DFT results

- ScHfZn$_{4}$ in Pmmm: DFT (r2SCAN) avg. Bader vol. (Sc) 11.8 Å3, avg. Bader vol. (Hf) 15.9 Å3, avg. Bader vol. (Zn) 18.2 Å3
- RbAl(NH$_{2}$)$_{4}$ in P4/n: r2SCAN+rVV10 avg. Bader vol. (Rb) 26.1 Å3, avg. Bader vol. (Al) 3.8 Å3, avg. Bader vol. (N) 18.5 Å3, avg. Bader vol. (H) 3.7 Å3